Simulation summary

| Formula | Space group | Theory | Remark | Energy of formation [eV per atom] |
|---|---|---|---|---|
| C16H8Br2As2O2 | P21/c | r2SCAN+rVV10 | doubtful: the cells may differ in a second way, such as a distortion that only some of them made, so their differences needn't come from the stated change | -0.03 |
| Co3Ag2Cu | C2/m, no. 12 | SCAN+rVV10 | doubtful: it includes the strain energy of another functional's geometry | 0.25 |
| Gd3YCd12 | P-6m2, no. 187 | DFT-r2SCAN | - | -0.31 |
| C7H7NO3Se | P-1 | rVV10 | - | -0.15 |